DFT results

crystal  space group  method  vibrational free energy at 50 K [meV per atom]  vibrational free energy at 100 K [meV per atom]  vibrational free energy at 200 K [meV per atom]  vibrational free energy at 298 K [meV per atom]  vibrational free energy at 600 K [meV per atom]  vibrational free energy at 1000 K [meV per atom]
La2Pd2AsPO2  P4mm  r2SCAN  36  32  13  -16  -146  -377
PdO2  R-3m  r2SCAN+rVV10  79  78  71  59  -11  -159
CaIn2O4  Pnma, no. 62  r2SCAN  57  56  46  28  -65  -245
Pd2MnSn  Fm-3m  r2SCAN  22  16  -10  -48  -206  -476
Ca2SiB2O7  P-421m, no. 113  r2SCAN  99  98  93  83  23  -108
SrAgScS3  P21/m, no. 11  r2SCAN  32  28  9  -21  -155  -392
YMgCrS4  Imma  r2SCAN  42  39  26  3  -109  -316
MgMnO3 ilmenite  -  r2SCAN+U  79  79  74  64  -2  -144
Ca2MgNpN4  I4/mmm, no. 139  r2SCAN  60  59  50  33  -56  -230
InRuO4  P2/c  r2SCAN  69  67  59  44  -38  -202
NaCl-type CdS  -  r2SCAN  26  20  -3  -37  -186  -443
Ca2TiO4  Pnma, no. 62  r2SCAN  66  64  56  40  -45  -214
Sc4Ru7Ge6  Im-3m  r2SCAN  32  29  12  -16  -144  -373
HgZnSe2  I-42d, no. 122  r2SCAN+rVV10  22  14  -14  -53  -218  -496
CaFeSn2O6  P42/nmc  r2SCAN+U  63  62  53  36  -52  -225
CdInBr3  Pnma, no. 62  r2SCAN+rVV10  13  3  -32  -80  -271  -583
Sr4P2Se  Fd-3m, no. 227  r2SCAN+rVV10  25  20  -4  -39  -189  -449
Ag2SnGeS4  Pmn21, no. 31  r2SCAN  30  24  0.0  -35  -183  -438
Ba3ZnIr2O9  P63/mmc, no. 194  r2SCAN  52  49  36  14  -93  -292
gray As  -  r2SCAN+rVV10  28  23  2  -31  -173  -422
YRhTe  F-43m  r2SCAN  25  20  -2  -35  -181  -435
CaNiCoF6  P42nm, no. 102  r2SCAN+U  49  46  34  13  -92  -289
Ba2InO3Cl  P4/nmm, no. 129  r2SCAN  39  36  18  -10  -136  -361
LuBiO2  R-3m, no. 166  r2SCAN  44  39  22  -5  -128  -348